First-principles data

harmonic transition-state theory on RPBE//rev-vdW-DF2 run on reaction RhCp(CO)2* + O* → Rh(CO)2* + cyclo[CH(O)CHCHCHCH]* on Rh(111) (remark: a ligand is bound by another atom than usual; only an estimate, as no saddle converged) finished: base-10 logarithm of the per-site reverse rate constant in s⁻¹ at 300 °C and unit coverages = -1.3